DFT results

With r2SCAN molecular dynamics, we obtain for a recoiling Si atom in SiO2 (α-quartz structure, bonded to 4 O, 180-atom cell at 0 K, kicked about 3° off [11-20], 56° from pointing at a bonded neighbour, on a line that passes 0.3 Å from the Si atom 4.9 Å ahead, one trajectory after a recoil of 35.7 eV) a PKA displacement magnitude Δr(t = 3.59 fs) of 0.55 angstrom, a PKA displacement magnitude Δr(t = 5.06 fs) of 0.76 angstrom, a PKA displacement magnitude Δr(t = 7.37 fs) of 1.07 angstrom, a PKA displacement magnitude Δr(t = 11.52 fs) of 1.60 angstrom, a PKA displacement magnitude Δr(t = 16.96 fs) of 2.22 angstrom and a PKA displacement magnitude Δr(t = 24.45 fs) of 2.90 angstrom.
Calculations on a recoil event initiated on the fluorine sublattice of AlF₃ (α-AlF₃ structure, struck atom bonded to 2 Al, 176-atom cell, T = 0 K, recoil about 3° from one bond vector, aimed at that neighbour, 3° off the nearest bond vector, 124° to the c axis, passing 0.1 Å from the Al atom 1.8 Å ahead, one 56.3 eV recoil run) with r2SCAN molecular dynamics (remark: the pseudopotentials are a few % off in the closest collision) yield a PKA displacement magnitude Δr(t = 2.83 fs) of 0.66 angstrom, a PKA displacement magnitude Δr(t = 4.3 fs) of 0.91 angstrom, a PKA displacement magnitude Δr(t = 6.13 fs) of 0.99 angstrom, a PKA displacement magnitude Δr(t = 9.44 fs) of 0.86 angstrom, a PKA displacement magnitude Δr(t = 13.42 fs) of 0.64 angstrom and a PKA displacement magnitude Δr(t = 20.31 fs) of 0.30 angstrom.
With r2SCAN molecular dynamics, we obtain for a recoil event initiated on the nitrogen sublattice of BN (hexagonal BN structure, atom with 3 B neighbours, 192 atoms at 0 K, lattice from r2SCAN+rVV10, recoil direction [0.76 -1 0.24 -0.22] (24° from a bond), passing 0.6 Å from the B atom 1.3 Å along the path, one run with a 32.6 eV recoil) a PKA displacement magnitude Δr(t = 26.29 fs) of 2.14 angstrom, a PKA displacement magnitude Δr(t = 38.71 fs) of 2.55 angstrom, a PKA displacement magnitude Δr(t = 57.81 fs) of 2.90 angstrom, a PKA displacement magnitude Δr(t = 88.84 fs) of 3.24 angstrom, a PKA displacement magnitude Δr(t = 131.97 fs) of 2.86 angstrom and a PKA displacement magnitude Δr(t = 196.59 fs) of 2.60 angstrom.